First-principles data

At the GGA-PBEsol level, the (010) face of Fr2Na3Br5 [C2/m, no. 12] (9.3 Å thick) shows an electron affinity of 2.16 eV.

At the r²SCAN level, a neutral O interstitial in Sr2Pd3AgBi4 [P-4m2] (30-atom cell, from the pure elements) shows a defect formation energy of -1.79 eV.